Simulation summary

r2SCAN gives the (101̄1) surface of ScAlTeO₆ in P3̄1c (top layer half a plane of ScO₂, then Al) a surface energy γ of 1.6 J/m².
r2SCAN+rVV10 with HSE06 band edges gives Al on Sn's site in Ag2CdSnS4 in Pc (in the growth that favours it most) (remark: further charges may be stable) an energy of formation for net charge +1 with the electron chemical potential at the VBM of 1.50 eV and an energy of formation for net charge -1 with the electron chemical potential at the VBM of 1.21 eV.
PBE0 predicts that Ti_Al-Zr_Al in α-aluminium oxide in R3̄c has a pairing energy (isolated defects minus complex) for Ti_Al[+] + Zr_Al[+] -> (Ti_Al–Zr_Al)[2+] of -0.35 eV, a pairing energy (isolated defects minus complex) for Ti_Al[0] + Zr_Al[+] -> (Ti_Al–Zr_Al)[+] of 0.12 eV, a pairing energy (isolated defects minus complex) for Ti_Al[0] + Zr_Al[0] -> (Ti_Al–Zr_Al)[0] of 1.21 eV, a pairing energy (isolated defects minus complex) for Ti_Al[−] + Zr_Al[0] -> (Ti_Al–Zr_Al)[−] of 1.05 eV and a pairing energy (isolated defects minus complex) for Ti_Al[−] + Zr_Al[−] -> (Ti_Al–Zr_Al)[2−] of 0.67 eV.
r2SCAN+rVV10 with HSE06 band edges predicts that Si_Ga in GaAl₃Sb₄ in P4̄3m (at the chemical potential limit most favorable to the defect) has an energy of formation for net charge +1 with the electron chemical potential at the VBM of 0.13 eV, an energy of formation for net charge 0 with the electron chemical potential at the VBM of 1.24 eV and an energy of formation for net charge -1 with the electron chemical potential at the VBM of 2.93 eV.
r2SCAN predicts that the (301) surface of Zn₂SiO₄ (zinc silicate) in I4̄2m (top layer O (out of ZnO), then half a plane of O, Zn (out of ZnO) and Si) has a surface energy γ of 1.0 J/m².
r2SCAN with HSE06 band edges gives Li on Ca's site in BaCaGa4O8 in Imm2 (in the growth that favours it most) an E_form (EF at midgap) of 1.82 eV.
r2SCAN+rVV10 with HSE06 band edges gives F_Te in AgGaTe₂ (silver gallium telluride) in I4̄2d (at the chemical potential limit most favorable to the defect) an E_form (EF at midgap) of 2.01 eV.
r2SCAN predicts that the (101̄4) surface of YIn(BO₃)₂ in R3̄ (top layer O, then O and YInB₂O₂, from the bulk band edges) has a conduction band minimum below the vacuum level of 2.4 eV.